First-principles data

compound; space group; functional; result
NiRuP6; C2/m; DFT (r2SCAN); "Ru quadrupolar coupling magnitude 12.1 MHz; highest pure quadrupole resonance frequency of ruthenium 3.63 MHz"
Rb3NbBr8; P63mc; r2SCAN+rVV10; "Nb quadrupolar coupling magnitude 10.4 MHz; highest pure quadrupole resonance frequency of niobium 1.73 MHz"
HfTiZn4; Pmmm; DFT (r2SCAN); "Ti quadrupolar coupling magnitude 34.4 MHz; highest pure quadrupole resonance frequency of titanium 7.37 MHz"
AlRhSrSi₂; I4̄m2, no. 119; DFT (r2SCAN); "Al quadrupolar coupling magnitude 1.84 MHz; highest pure quadrupole resonance frequency of aluminum 0.551 MHz; V_zz at the Si nucleus 2.12 ×10²¹ V/m²; η of the EFG at Si 0.22"
In₃TiSc₄; I4/mmm, no. 139; DFT (r2SCAN); "Ti quadrupolar coupling magnitude 3.23 MHz; highest pure quadrupole resonance frequency of titanium 0.693 MHz"
SnScRbCl₆; P312, no. 149; r2SCAN+rVV10; "Sc quadrupolar coupling magnitude 0.841 MHz; highest pure quadrupole resonance frequency of scandium 0.180 MHz; V_zz at the Sn nucleus 2.17 ×10²¹ V/m²; η of the EFG at Sn 0.00; V_zz at the Cl nucleus -5.50 ×10²¹ V/m²; η of the EFG at Cl 0.53"
C₁₂H₁₆N₄NiO₄S; C2/c, no. 15; r2SCAN+rVV10; "S quadrupolar coupling magnitude 1.10 MHz; highest pure quadrupole resonance frequency of sulfur 0.588 MHz"
NiZnLa₂O₆; R3̄, no. 148; r2SCAN+U; "Zn quadrupolar coupling magnitude 1.78 MHz; highest pure quadrupole resonance frequency of zinc 0.535 MHz; V_zz at the Ni nucleus -0.43 ×10²¹ V/m²; η of the EFG at Ni 0.00; Ni quadrupolar coupling magnitude 1.69 MHz; highest pure quadrupole resonance frequency of nickel 0.843 MHz"